crystal; symmetry; method; computed band gap Eg [eV]
Y10CdAg; Pmmm; HSE06; 0.00